Computed values

With r²SCAN+rVV10, we obtain for SnCa₄O₅ [I4/m, No. 87] an E_form of -2.79 eV/atom.

With DFT-HSE06, we obtain for AlZnAsS [R3m, No. 160] an E_form of -0.79 eV/atom.